Computed values

r2SCAN+rVV10 run on short-circuited TiN(111)/Al0.67Sc0.33N(0001)/TiN(111) capacitor with a wurtzite film and Ti-terminated electrodes, 8 cation planes thick, ordered alloy with zigzag chains of the rarer cation, rock-salt TiN strained to fit the film, abrupt single-domain model, polarized from bottom to top, with one N vacancy in the layer of cation plane 2 from the bottom, one per 55 Å², neutral cell, planes counted from the interface that the polarization points away from (remark: not checked against measurements; the electrode is strained by up to 5.6%) finished: mean cation Bader charge q_Bader in cation plane 1 = 2.11 e, mean cation Bader charge q_Bader in cation plane 2 = 1.99 e, mean cation Bader charge q_Bader in cation plane 3 = 2.22 e, mean cation Bader charge q_Bader in cation plane 4 = 2.22 e, mean cation Bader charge q_Bader in cation plane 5 = 2.23 e, mean cation Bader charge q_Bader in cation plane 6 = 2.23 e
r2SCAN+rVV10 run on ferroelectric orthorhombic (Pca2_1) Hf0.5Zr0.5O2(111) sandwiched between short-circuited Rh(111) electrodes, 6 cation planes thick, ordered alloy, fcc Rh strained to fit the film, abrupt single-domain model, polarization counted from cubic fluorite, with 1/2 O removed and 1/2 F added for each outermost cation at its top interface, polarized away from the top interface, planes counted from the interface that the polarization points away from (remark: not checked against measurements) finished: mean cation Bader charge q_Bader in cation plane 1 = 2.58 e, mean cation Bader charge q_Bader in cation plane 2 = 2.67 e, mean cation Bader charge q_Bader in cation plane 3 = 2.67 e, mean cation Bader charge q_Bader in cation plane 4 = 2.67 e, mean cation Bader charge q_Bader in cation plane 5 = 2.67 e, mean cation Bader charge q_Bader in cation plane 6 = 2.53 e
r2SCAN+rVV10 run on Rh(111)/wz-Al0.67Sc0.33N(0001)/Rh(111) heterostructure under short-circuit conditions, 8 cation planes thick, ordered alloy with zigzag chains of the rarer cation, fcc Rh strained to fit the film, abrupt single-domain model, polarized from bottom to top, with one N moved from the film's outermost layer into the electrode at the top interface, one per 83 Å², neutral cell, planes counted from the interface that the polarization points away from (remark: not checked against measurements) finished: mean cation Bader charge q_Bader in cation plane 1 = 2.21 e, mean cation Bader charge q_Bader in cation plane 2 = 2.23 e, mean cation Bader charge q_Bader in cation plane 3 = 2.23 e, mean cation Bader charge q_Bader in cation plane 4 = 2.23 e, mean cation Bader charge q_Bader in cation plane 5 = 2.23 e, mean cation Bader charge q_Bader in cation plane 6 = 2.22 e
r2SCAN+rVV10 run on Pt(111)/wz-Al0.67Sc0.33N(0001)/Pt(111) heterostructure under short-circuit conditions, 8 cation planes thick, ordered alloy with zigzag chains of the rarer cation, fcc Pt strained to fit the film, abrupt single-domain model, with 1 N removed and 1 O added for each outermost cation at its top interface, polarized away from the top interface, planes counted from the interface that the polarization points away from (remark: not checked against measurements) finished: mean cation Bader charge q_Bader in cation plane 1 = 2.29 e, mean cation Bader charge q_Bader in cation plane 2 = 2.23 e, mean cation Bader charge q_Bader in cation plane 3 = 2.22 e, mean cation Bader charge q_Bader in cation plane 4 = 2.23 e, mean cation Bader charge q_Bader in cation plane 5 = 2.23 e, mean cation Bader charge q_Bader in cation plane 6 = 2.23 e
r2SCAN+rVV10 run on a shorted capacitor of polar (Pca21) HfO2 (001) between Cr(110) electrodes, 8 cation planes thick, bcc Cr strained to fit the film, abrupt single-domain model, polarization counted from cubic fluorite, planes counted from the interface that the polarization points away from (remark: not checked against measurements; the electrode is strained by up to 5.4%) finished: mean cation Bader charge q_Bader in cation plane 1 = 2.41 e, mean cation Bader charge q_Bader in cation plane 2 = 2.66 e, mean cation Bader charge q_Bader in cation plane 3 = 2.66 e, mean cation Bader charge q_Bader in cation plane 4 = 2.66 e, mean cation Bader charge q_Bader in cation plane 5 = 2.66 e, mean cation Bader charge q_Bader in cation plane 6 = 2.66 e
r2SCAN+rVV10 run on a shorted capacitor of polar (Pca21) Hf0.5Zr0.5O2 (001) between Mo(110) electrodes, 8 cation planes thick, ordered alloy, bcc Mo strained to fit the film, abrupt single-domain model, polarization counted from cubic fluorite, polarized from bottom to top, with one O vacancy between cation planes 7 and 8 from the bottom, on a site that is threefold in the bulk, one per 79 Å², neutral cell, planes counted from the interface that the polarization points away from (remark: not checked against measurements) finished: mean cation Bader charge q_Bader in cation plane 1 = 2.44 e, mean cation Bader charge q_Bader in cation plane 2 = 2.67 e, mean cation Bader charge q_Bader in cation plane 3 = 2.67 e, mean cation Bader charge q_Bader in cation plane 4 = 2.67 e, mean cation Bader charge q_Bader in cation plane 5 = 2.67 e, mean cation Bader charge q_Bader in cation plane 6 = 2.67 e
r2SCAN+rVV10 run on ferroelectric orthorhombic (Pca2_1) Hf0.5Zr0.5O2(111) sandwiched between short-circuited Ir(111) electrodes, thickness: 10 cation planes, alloy: ordered, electrodes: fcc Ir strained to the film, model: abrupt single-domain, P reference: cubic fluorite, plane numbering: along P (remark: not checked against measurements) finished: mean cation Bader charge q_Bader in cation plane 1 = 2.60 e, mean cation Bader charge q_Bader in cation plane 2 = 2.67 e, mean cation Bader charge q_Bader in cation plane 3 = 2.67 e, mean cation Bader charge q_Bader in cation plane 4 = 2.67 e, mean cation Bader charge q_Bader in cation plane 5 = 2.67 e, mean cation Bader charge q_Bader in cation plane 6 = 2.67 e
r2SCAN+rVV10 run on a shorted capacitor of polar (Pca21) Hf0.5Zr0.5O2 (111) between Ru(0001) electrodes, 6 cation planes thick, ordered alloy, hcp Ru strained to fit the film, abrupt single-domain model, polarization counted from cubic fluorite, with Zr in place of all the outermost cations at its top interface, polarized away from the top interface, planes counted from the interface that the polarization points away from (remark: not checked against measurements) finished: mean cation Bader charge q_Bader in cation plane 1 = 2.58 e, mean cation Bader charge q_Bader in cation plane 2 = 2.67 e, mean cation Bader charge q_Bader in cation plane 3 = 2.67 e, mean cation Bader charge q_Bader in cation plane 4 = 2.67 e, mean cation Bader charge q_Bader in cation plane 5 = 2.67 e, mean cation Bader charge q_Bader in cation plane 6 = 2.52 e
r2SCAN+rVV10 run on Ir(111)/wz-Al0.86Sc0.14N(0001)/Ir(111) heterostructure under short-circuit conditions, 8 cation monolayers, alloy ordered with zigzag chains of the minor cation, misfit taken up by straining the fcc Ir, atomically abrupt interfaces, no domain walls, numbering starts at the interface with negative polarization charge (remark: not checked against measurements) finished: mean cation Bader charge q_Bader in cation plane 1 = 2.32 e, mean cation Bader charge q_Bader in cation plane 2 = 2.32 e, mean cation Bader charge q_Bader in cation plane 3 = 2.32 e, mean cation Bader charge q_Bader in cation plane 4 = 2.32 e, mean cation Bader charge q_Bader in cation plane 5 = 2.32 e, mean cation Bader charge q_Bader in cation plane 6 = 2.32 e